| Crystal | Space group | System | Theory | Remark | Net spin on the atom (in its Voronoi cell) [electrons] | Net s spin on the atom (in its PAW sphere) [electrons] | Net p spin on the atom (in its PAW sphere) [electrons] |
|---|---|---|---|---|---|---|---|
| diamond cubic Si | Fd-3m | Sc on Si's site, charge 0, spin 1/2, about Cs symmetry, nucleus: Si with 4 Si at 2.35 to 2.36 Å, 5.56 Å from the atom with the most spin, mean of 3 alike | HSE | sensitive to the k-mesh | 0.023 | 0.002 | 0.009 |